- the gas-phase protolysis Cu(Me-amd) + CH3OH → Cu(CH3O) + HMe-amd, HMe-amd: N,N'-dimethylacetamidine, Me-amd: N,N'-dimethylacetamidinate: PBE0-D3(BJ)//ωB97X-D3(BJ) (remark: the same calculation in ωB97M-V missed its lab check on transition metals' reaction enthalpies) H(products) − H(reactants) at 298 K 53.5 kJ mol⁻¹
- gas-phase reaction P(NEtMe)3 + H2O → P(NEtMe)2(OH) + HNEtMe: PBE0-D3(BJ) (remark: not checked against measurements) molar enthalpy of reaction, Δ_rH_m, at 298 K -16.3 kJ mol⁻¹, entropy of reaction at 298 K and 1 bar 40 J/(mol K)
- gas-phase reaction CH3C(CH2)NC(CH3)NCCH2 → CH3C(NH)NCCH2 + CH2CCH2: rev-vdW-DF2//PBE0-D3(BJ) (remark: not checked against measurements) 298 K enthalpy of reaction 136.3 kJ mol⁻¹
- gas-phase reaction AlBr3 → AlBr2 + Br: optB88-vdW//PBE0-D3(BJ) (remark: not checked against measurements) 298 K enthalpy of reaction 383.4 kJ mol⁻¹
- gas-phase oxidative addition Rh(EtCp) + Si2H6 → Rh(EtCp)(SiH3)2: PBE0-D3(BJ)//ωB97X-D3(BJ) (remark: the same calculation in ωB97M-V missed its lab check on transition metals' reaction enthalpies; a species has a lower, rearranged form) H(products) − H(reactants) at 298 K -225.7 kJ mol⁻¹
- gas-phase reaction BMe2(NiPr2) → BHMe2 + iPrN=CMe2: PBE0-D3(BJ) (remark: not checked against measurements) molar enthalpy of reaction, Δ_rH_m, at 298 K 193.1 kJ mol⁻¹, entropy of reaction at 298 K and 1 bar 212 J/(mol K)
- gas-phase reaction ZnCl(OMe) → ZnHCl + HCHO: ωB97M-V//PBE0-D3(BJ) (remark: not checked against measurements) molar enthalpy of reaction, Δ_rH_m, at 298 K 94.9 kJ mol⁻¹, reaction Gibbs free energy at 298 K and 1 bar 55 kJ mol⁻¹, reaction Gibbs free energy at 500 K and 1 bar 26 kJ mol⁻¹, reaction Gibbs free energy at 700 K and 1 bar -2 kJ mol⁻¹
- the gas-phase reaction TiCp(OMe)3 + HF → TiCpF(OMe)2 + MeOH: CCSD(T)//PBE0-D3(BJ) (remark: not checked against measurements) molar enthalpy of reaction, Δ_rH_m, at 298 K -38.9 kJ mol⁻¹
- gas-phase reaction P(NiPr2)3 → P(NHiPr)(NiPr2)2 + propene: r2SCAN-D4//PBE0-D3(BJ) (remark: not checked against measurements) molar enthalpy of reaction, Δ_rH_m, at 298 K 34.5 kJ mol⁻¹
- gas-phase reaction Ru(EtCp)2 + H2 → Ru(EtCp)H + EtCpH: CCSD(T)//PBE0-D3(BJ) (remark: not checked against measurements) molar enthalpy of reaction, Δ_rH_m, at 298 K 374.3 kJ mol⁻¹
- gas-phase reaction CH3CHNH → CH3CHN + H: ωB97M-V//PBE0-D3(BJ) 298 K enthalpy of reaction 375.2 kJ mol⁻¹
- gas-phase reaction SnEt2 → SnHEt + C2H4: CCSD(T)//PBE0-D3(BJ) (remark: not checked against measurements) molar enthalpy of reaction, Δ_rH_m, at 298 K 106.8 kJ mol⁻¹
- gas-phase reaction BiH2(NEtMe) → BiH3 + MeN=CHMe: ωB97M(2)//PBE0-D3(BJ) (remark: not checked against measurements) molar enthalpy of reaction, Δ_rH_m, at 298 K 49.3 kJ mol⁻¹
- the gas-phase insertion WCl5 + SiCl2 → W(SiCl3)Cl4: r2SCAN-D4//ωB97X-D3(BJ) (remark: the same calculation in ωB97M-V missed its lab check on transition metals' reaction enthalpies; strong spin-orbit coupling is left out) H(products) − H(reactants) at 298 K -159.3 kJ mol⁻¹
- gas-phase reaction MoO2Br2 → MoO2Br + Br: PBE0-D3(BJ) (remark: not checked against measurements) 298 K enthalpy of reaction 350.4 kJ mol⁻¹, entropy of reaction at 298 K and 1 bar 148 J/(mol K)
- gas-phase reaction NH2CH2CH2NH2 → CH2CHNH2 + NH3: r2SCAN+rVV10//PBE0-D3(BJ) (remark: not checked against measurements) 298 K enthalpy of reaction 28.4 kJ mol⁻¹
- the gas-phase protolysis SiH4 + HCl → SiH3Cl + H2: CCSD(T)//ωB97X-D3(BJ) H(products) − H(reactants) at 298 K -72.7 kJ mol⁻¹
- gas-phase reaction SiF3(NiPr2) → SiF3(NHiPr) + propene: PBE0-D3(BJ) (remark: not checked against measurements) molar enthalpy of reaction, Δ_rH_m, at 298 K 72.0 kJ mol⁻¹, entropy of reaction at 298 K and 1 bar 197 J/(mol K)
- the gas-phase reaction Hf(CH3O)(MeCp)2(CH3) + cyclo[NHSiH2NHSiH2] → Hf(cyclo[NSiH2NHSiH2])(CH3O)(MeCp)(CH3) + MeCpH, second reactant: a molecular model of a silazane ring of two Si; surface modeled: silicon nitride; MeCpH: 1-methylcyclopentadiene: r2SCAN-D4//ωB97X-D3(BJ) (remark: not checked against measurements; a structure keeps a stray imaginary mode) H(products) − H(reactants) at 298 K 33.7 kJ mol⁻¹
- gas-phase reaction Ta(CH3)3Cl2 → Ta(CH3)Cl2 + C2H6: ωB97M-V//PBE0-D3(BJ) (remark: not checked against measurements; spin-contaminated; a ground state's spin is unsure) 298 K enthalpy of reaction 156.6 kJ mol⁻¹
- the gas-phase reaction SbH2(OtBu) → SbH + tBuOH: ωB97M(2)//PBE0-D3(BJ) (remark: not checked against measurements) molar enthalpy of reaction, Δ_rH_m, at 298 K 93.6 kJ mol⁻¹
- ligand-exchange pathway from MoCl5 + SiH(CH3)3 to MoHCl4 + SiCl(CH3)3 in the gas phase: r2SCAN-D4//ωB97X-D3(BJ) (remark: not checked against measurements) H(products) − H(reactants) at 298 K -45.9 kJ mol⁻¹
- gas-phase reaction InEt3 + HF → InEt2F + C2H6: CCSD(T)//PBE0-D3(BJ) (remark: not checked against measurements) molar enthalpy of reaction, Δ_rH_m, at 298 K -118.7 kJ mol⁻¹
- ligand-exchange pathway from Ga(CH3)3 + Al(C2H5)3 to Ga(C2H5)(CH3)2 + Al(C2H5)2(CH3) in the gas phase: PBE0-D3(BJ)//ωB97X-D3(BJ) (remark: not checked against measurements) H(products) − H(reactants) at 298 K -3.3 kJ mol⁻¹